{"formula": "short-circuited Mo(110)/Hf0.5Zr0.5O2(001)/Mo(110) capacitor with a polar Pca2_1 film", "case": "8 cation planes thick, ordered alloy, bcc Mo strained to fit the film, abrupt single-domain model, polarization counted from cubic fluorite, with Sc in place of all the outermost cations and 1/2 O removed for each outermost cation at its top interface, polarized toward the top interface", "xc": "PBEsol on r2SCAN+rVV10 geometries", "remark": "the same calculation in HSE06 missed its lab check; the film became distorted at an interface", "electron barrier (interface that the polarization points away from) [eV]": 1.27, "electron barrier (interface that the polarization points toward) [eV]": 0.65, "hole barrier (interface that the polarization points away from) [eV]": 2.76, "hole barrier (interface that the polarization points toward) [eV]": 3.37}
{"formula": "P4mm PbTiO3(001) ferroelectric capacitor with SrO-terminated SrRuO3(001) top and bottom electrodes in short circuit", "case": "17 cation planes thick, ending in TiO2, cubic perovskite SrRuO3 strained to fit the film, abrupt single-domain model, with Nb in place of all the outermost cations at its top interface, polarized away from the top interface, reached by spontaneous reversal from the opposite polarity", "xc": "HSE06 band edges on the r2SCAN+rVV10 line-up", "remark": "this method missed its lab check; sensitive to the k-mesh; carriers spilled into the film in r2SCAN+rVV10, so barriers and fields reflect a pinned band edge, not the interface; electrons in the film probably pin an interface's barrier", "electron barrier (interface that the polarization points away from) [eV]": 0.77, "electron barrier (interface that the polarization points toward) [eV]": 0.16, "hole barrier (interface that the polarization points away from) [eV]": 2.13, "hole barrier (interface that the polarization points toward) [eV]": 2.75}
{"formula": "parallel-plate capacitor of wurtzite-type Al0.67Sc0.33N(0001) with both Pt(111) plates grounded", "case": "8 cation planes thick, ordered alloy with zigzag chains of the rarer cation, fcc Pt strained to fit the film, single domain, with 1/3 F added for each outermost cation at its top interface, polarized toward the top interface", "xc": "r2SCAN+rVV10", "remark": "the same calculation in HSE06 missed its lab check", "electron barrier (interface that the polarization points away from) [eV]": 1.74, "electron barrier (interface that the polarization points toward) [eV]": 0.93, "hole barrier (interface that the polarization points away from) [eV]": 1.34, "hole barrier (interface that the polarization points toward) [eV]": 2.15}
{"formula": "a shorted capacitor of wurtzite Al0.67Sc0.33N (0001) between Mo(110) electrodes", "case": "8 cation planes thick, ordered alloy with zigzag chains of the rarer cation, bcc Mo strained to fit the film, abrupt single-domain model, with W in place of the metal of the electrode's first plane at its top interface, polarized away from the top interface", "xc": "RPBE on r2SCAN+rVV10 geometries", "remark": "the same calculation in HSE06 missed its lab check", "electron barrier (interface that the polarization points away from) [eV]": 0.87, "electron barrier (interface that the polarization points toward) [eV]": 1.28, "hole barrier (interface that the polarization points away from) [eV]": 2.12, "hole barrier (interface that the polarization points toward) [eV]": 1.72}
{"formula": "a shorted capacitor of polar (Pca21) ZrO2 (001) between W(110) electrodes", "case": "8 cation planes thick, bcc W strained to fit the film, abrupt single-domain model, polarization counted from cubic fluorite, with 1/2 O removed for each outermost cation at its top interface, polarized away from the top interface", "xc": "PBEsol with a finer k-mesh on r2SCAN+rVV10 geometries", "remark": "the same calculation in HSE06 missed its lab check", "electron barrier (interface that the polarization points away from) [eV]": 1.16, "electron barrier (interface that the polarization points toward) [eV]": 1.63, "hole barrier (interface that the polarization points away from) [eV]": 2.69, "hole barrier (interface that the polarization points toward) [eV]": 2.22}
{"formula": "short-circuited TiN(111)/Hf0.5Zr0.5O2(001)/TiN(111) capacitor with a polar Pca2_1 film and N-terminated electrodes", "case": "8 cation planes thick, ordered alloy, rock-salt TiN strained to fit the film, abrupt single-domain model, polarization counted from cubic fluorite, with 1/2 O added for each outermost cation at its top interface, polarized toward the top interface", "xc": "PBEsol with a finer k-mesh on r2SCAN+rVV10 geometries", "remark": "the same calculation in HSE06 missed its lab check; an electrode reconstructed", "electron barrier (interface that the polarization points away from) [eV]": 2.00, "electron barrier (interface that the polarization points toward) [eV]": 2.39, "hole barrier (interface that the polarization points away from) [eV]": 2.04, "hole barrier (interface that the polarization points toward) [eV]": 1.65}
{"formula": "a shorted capacitor of polar (Pca21) Hf0.5Zr0.5O2 (001) between W(110) electrodes", "case": "8 cation planes thick, ordered alloy, bcc W strained to fit the film, abrupt single-domain model, polarization counted from cubic fluorite, with Hf in place of all the outermost cations at its top interface, polarized away from the top interface", "xc": "TASK on r2SCAN+rVV10 geometries", "remark": "the same calculation in HSE06 missed its lab check", "electron barrier (interface that the polarization points away from) [eV]": 1.82, "electron barrier (interface that the polarization points toward) [eV]": 2.42, "hole barrier (interface that the polarization points away from) [eV]": 3.53, "hole barrier (interface that the polarization points toward) [eV]": 2.93}
{"formula": "short-circuited TaN(111)/Hf0.5Zr0.5O2(001)/TaN(111) capacitor with a polar Pca2_1 film and Ta-terminated electrodes", "case": "8 cation planes thick, ordered alloy, rock-salt TaN strained to fit the film, abrupt single-domain model, polarization counted from cubic fluorite, with 1/2 O added and 1/2 H added for each outermost cation at its top interface, polarized away from the top interface", "xc": "LDA on r2SCAN+rVV10 geometries", "remark": "the same calculation in HSE06 missed its lab check; an electrode reconstructed; a band edge may be pinned at the Fermi level", "electron barrier (interface that the polarization points away from) [eV]": 0.18, "electron barrier (interface that the polarization points toward) [eV]": 1.50, "hole barrier (interface that the polarization points away from) [eV]": 3.84, "hole barrier (interface that the polarization points toward) [eV]": 2.52}
{"formula": "parallel-plate capacitor of wurtzite-type Al0.86B0.14N(0001) with both Pt(111) plates grounded", "case": "8 cation planes thick, ordered alloy with zigzag chains of the rarer cation, fcc Pt strained to fit the film, abrupt single-domain model", "xc": "PBEsol with a finer k-mesh on r2SCAN+rVV10 geometries", "remark": "the same calculation in HSE06 missed its lab check; an electrode reconstructed", "electron barrier (interface that the polarization points away from) [eV]": 3.31, "electron barrier (interface that the polarization points toward) [eV]": 3.26, "hole barrier (interface that the polarization points away from) [eV]": 1.15, "hole barrier (interface that the polarization points toward) [eV]": 1.19}
{"formula": "short-circuited Ru(0001)/Hf0.5Zr0.5O2(111)/Ru(0001) capacitor with a polar Pca2_1 film", "case": "6 cation planes thick, ordered alloy, hcp Ru strained to fit the film, abrupt single-domain model, polarization counted from cubic fluorite, with Mo in place of all the outermost cations and 1 O added for each outermost cation at its top interface, polarized away from the top interface", "xc": "PBEsol with a finer k-mesh on r2SCAN+rVV10 geometries", "remark": "the same calculation in HSE06 missed its lab check", "electron barrier (interface that the polarization points away from) [eV]": 2.18, "electron barrier (interface that the polarization points toward) [eV]": 1.82, "hole barrier (interface that the polarization points away from) [eV]": 1.86, "hole barrier (interface that the polarization points toward) [eV]": 2.22}
{"formula": "a shorted capacitor of polar (Pca21) ZrO2 (001) between Mo(110) electrodes", "case": "8 cation planes thick, bcc Mo strained to fit the film, abrupt single-domain model, polarization counted from cubic fluorite, with 1/2 N added for each outermost cation at its top interface, polarized away from the top interface", "xc": "LDA on r2SCAN+rVV10 geometries", "remark": "the same calculation in HSE06 missed its lab check", "electron barrier (interface that the polarization points away from) [eV]": 1.24, "electron barrier (interface that the polarization points toward) [eV]": 1.17, "hole barrier (interface that the polarization points away from) [eV]": 2.58, "hole barrier (interface that the polarization points toward) [eV]": 2.64}
{"formula": "ferroelectric t-BaTiO3(001) (P4mm) between (001)-oriented platinum plates with no voltage across them", "case": "17 cation planes thick, ending in TiO2, fcc Pt strained to fit the film, abrupt single-domain model, with Nb in place of all the outermost cations at its top interface, polarized toward the top interface", "xc": "PBEsol with a finer k-mesh on r2SCAN+rVV10 geometries", "remark": "the same calculation in HSE06 missed its lab check; a band edge may be pinned at the Fermi level", "electron barrier (interface that the polarization points away from) [eV]": 0.28, "electron barrier (interface that the polarization points toward) [eV]": 0.52, "hole barrier (interface that the polarization points away from) [eV]": 1.55, "hole barrier (interface that the polarization points toward) [eV]": 1.31}
{"formula": "shorted capacitor of monoclinic (P21/c) ZrO2 (001) between Ni(001) electrodes", "case": "8 cation planes thick, clamped to the polar phase's lattice, twofold axis a along the polar phase's long axis, fcc Ni strained to fit the film, abrupt single-domain model", "xc": "PBEsol with a finer k-mesh on r2SCAN+rVV10 geometries", "remark": "the same calculation in HSE06 missed its lab check", "electron barrier (mean of both interfaces) [eV]": 0.95, "hole barrier (mean of both interfaces) [eV]": 2.70}